First-principles data

According to r2SCAN, AgAlGeO4 (I-4) has a mean Ag on-site force constant of 51 N/m, a mean Al on-site force constant of 437 N/m, a mean Ge on-site force constant of 606 N/m and a mean O on-site force constant of 289 N/m.
At the r2SCAN level, Na2BeSe2 (Ibam) shows a mean Na on-site force constant of 31 N/m, a mean Be on-site force constant of 100 N/m and a mean Se on-site force constant of 95 N/m.
At the r2SCAN level, E-type Ho2Si2O7 (Pnma) shows a mean Ho on-site force constant of 229 N/m, a mean Si on-site force constant of 754 N/m and a mean O on-site force constant of 307 N/m.
According to r2SCAN, CaRhF6 (P312) has a mean Ca on-site force constant of 127 N/m, a mean Rh on-site force constant of 765 N/m and a mean F on-site force constant of 125 N/m.
According to r2SCAN+rVV10, SbAsTe3 (C2/m) has a mean Sb on-site force constant of 82 N/m, a mean As on-site force constant of 77 N/m and a mean Te on-site force constant of 73 N/m.
According to r2SCAN, calcium metavanadate (CaV2O6) (C2/m) has a mean Ca on-site force constant of 121 N/m, a mean V on-site force constant of 687 N/m and a mean O on-site force constant of 258 N/m.
At the r2SCAN+rVV10 level, Rb6HgS4 (P63mc) shows a mean Rb on-site force constant of 33 N/m, a mean Hg on-site force constant of 65 N/m and a mean S on-site force constant of 60 N/m.
At the r2SCAN+U level, BaMn2(P2O7)2 (P-1) shows a mean Ba on-site force constant of 80 N/m, a mean Mn on-site force constant of 328 N/m, a mean P on-site force constant of 997 N/m and a mean O on-site force constant of 359 N/m.